[LDA] orthorhombic ZnSiN2 (Pna21): theoretical widest gap in the density of states around E_F = 3.458 eV, theoretical E_LUMO − E_HOMO = 3.458 eV